Simulation summary

MACE-MPA-0 (machine-learned potential) gives the TaMoN₂(100) surface [Imm2] (5.8 Å thin film) a surface energy of 2.08 J/m².
DFT-PBE predicts that the (001) surface of rock-salt TiN [Fm-3m] (8.5 Å film) has a surface energy of 1.29 J/m².
DFT-PBE gives the Mg₅ZnO₆(100) surface [C2/m] (4.5 Å thin film) a surface energy of 2.21 J/m².
PBE+D3(BJ) gives the tetragonal rutile SnO₂(001) surface (8.0 Å thin film) (remark: doubtful: it includes the strain energy of another functional's geometry) a surface energy of 2.19 J/m².
SevenNet-l3i5 (machine-learned potential) predicts that the HfZrO₄(010) surface [Pmmn] (7.1 Å thin film) has a surface energy of 0.89 J/m².
WC gives the NaSrAs(10-10) surface [P-62m] (6.7 Å thin film) (remark: doubtful: it includes the strain energy of another functional's geometry) a surface energy of 0.82 J/m².
DFT (r2SCAN) predicts that the rock salt ZrC(110) surface (8.3 Å thin film) has a surface energy of 3.48 J/m². Measurements on ZrC (Fm-3m) find a mean surface energy of 0.9 J/m².
MACE-MPA-0 (machine-learned potential) predicts that the (0001) surface of Mo3InSe3 [P63/m] (11.2 Å film) has a surface energy of 0.74 J/m².
PET-OMat-S (machine-learned potential) gives the perovskite NaMgF₃(001) surface [Pnma] (5.3 Å thin film) a surface energy of 0.59 J/m².
PET-OMAD-S (machine-learned potential) predicts that the Sn₂STe(11-20) surface [R-3m] (6.4 Å thin film) has a surface energy of 0.51 J/m².
optB88-vdW gives the Rh₃Si₂(0001) surface [P-3m1] (15.1 Å thin film) (remark: doubtful: it includes the strain energy of another functional's geometry) a surface energy of 1.89 J/m².
PET-OMat-S (machine-learned potential) predicts that the (11-20) surface of Cs2PtC2 [P-3m1] (5.8 Å film) has a surface energy of 0.14 J/m².
revPBE predicts that the (111) surface of fluorite-type CoSi2 [Fm-3m] (9.2 Å film) (remark: doubtful: it includes the strain energy of another functional's geometry) has a surface energy of 1.40 J/m².
DFT-PBEsol predicts that the ScGa(110) surface [Pm-3m] (9.5 Å thin film) (remark: doubtful: it includes the strain energy of another functional's geometry) has a surface energy of 1.33 J/m².
DFT-PBE predicts that the InLiO(110) surface [P4/mmm] (10.7 Å thin film) has a surface energy of 0.38 J/m².
SevenNet-0 (machine-learned potential) predicts that the orthorhombic CaZrO₃(100) surface (5.8 Å thin film) has a surface energy of 1.00 J/m².
DFT-PBEsol predicts that the NiAs₂(111) surface [Fm-3m] (10.0 Å thin film) has a surface energy of 0.73 J/m².
RPBE gives the In₄NP₂As(11-20) surface [R3m] (6.1 Å thin film) (remark: doubtful: it includes the strain energy of another functional's geometry) a surface energy of 0.38 J/m².
DFT (r2SCAN) gives the (001) surface of Sr2CuO3 [Immm] (6.4 Å film) (remark: doubtful: it includes the strain energy of another functional's geometry) a surface energy of 0.72 J/m².
SevenNet-l3i5 (machine-learned potential) predicts that the Li₂GeO₃(100) surface [Cmc2₁] (4.8 Å thin film) has a surface energy of 0.57 J/m².
PBEsol+U gives the (010) surface of Cs2AuCuO2 [C2/m] (11.6 Å film) (remark: doubtful: it includes the strain energy of another functional's geometry) a surface energy of 0.29 J/m².
r²SCAN+rVV10 predicts that the (110) surface plane of galena (PbS) (18.8 Å thin film) has a surface energy of 0.59 J/m².
MACE-MPA-0 (machine-learned potential) predicts that the NbWB₂(010) surface [Amm2] (6.4 Å thin film) has a surface energy of 3.25 J/m².
revPBE+D3(BJ) predicts that the chalcopyrite MgSnAs₂(110) surface [I-42d] (6.5 Å thin film) (remark: doubtful: it includes the strain energy of another functional's geometry) has a surface energy of 0.84 J/m².
DFT-PBE predicts that the alpha-WO₃(100) surface [P4/ncc] (7.9 Å thin film) (remark: doubtful: it includes the strain energy of another functional's geometry) has a surface energy of 0.79 J/m².
DFT-PBE predicts that the B1 PbTe(001) surface (12.9 Å thin film) (remark: doubtful: it includes the strain energy of another functional's geometry) has a surface energy of 0.14 J/m².
DFT (LDA) predicts that the Y₂ScInN₄(100) surface [I-4m2] (12.0 Å thin film) (remark: doubtful: it includes the strain energy of another functional's geometry) has a surface energy of 1.19 J/m².
DFT-PBEsol predicts that the wurtzite InAs(10-10) surface (3.7 Å thin film) has a surface energy of 0.42 J/m². As measured, InAs (F-43m) has a surface energy of 0.43 J/m² (single crystal, (110) face, indentation).
DFT-PBE predicts that the S(001) surface [Cmmm] (15.5 Å thin film) has a surface energy of 0.01 J/m².
DFT-PBEsol predicts that the C49 TiSi₂(001) surface [Cmcm] (8.9 Å thin film) (remark: doubtful: it includes the strain energy of another functional's geometry) has a surface energy of 1.92 J/m².
PBE+D3(BJ) predicts that the (010) surface of Sb4SeTe5 [C2/m] (8.5 Å film) (remark: doubtful: it includes the strain energy of another functional's geometry) has a surface energy of 0.68 J/m².
DFT-PBEsol gives the KNi₂Se₂(100) surface [I4/mmm] (7.8 Å thin film) a surface energy of 0.43 J/m².